Calculated properties

- orthorhombic FePd2Pt (Pmmm, orthorhombic): LAK magnetic moment 1.1 μB per atom
- orthorhombic EuAg4In8 (Fmmm, orthorhombic): PBE+U magnetic moment 0.0 μB per atom